Simulation summary

formula, space group, system, functional, ∫(ρ↑ − ρ↓) dV over the atom's Voronoi cell [electrons]
alpha-Al2O3, R-3c, "Cr on Al's site, charge -2, spin 5/2, about C3 symmetry, nucleus: Al with 6 O at 1.80 to 2.10 Å, 2.87 Å from the atom with the most spin, mean of 3 alike", r²SCAN on HSE06 geometries, 0.007